DFT results

We ran optB86b-vdW on a bilayer of WSiGeN4 (N-Si-N-W-N-Ge-N from the bottom) on WSi2N4 midway between AbBcBbA BaAcAaB and AbBcBbA CbBaBbC stacking (stacking written from the bottom layer up, anion sites capitalized, lattice mismatch fully accommodated by strain) (remark: not checked against measurements) and found that its ΔE vs. AbBcBbA BaAcAaB stacking is 35.82 meV per unit cell, its interlayer distance between facing atomic planes is 3.085 angstrom and its Δφ (electrostatic potential in vacuum, above minus below) is -541.8 mV.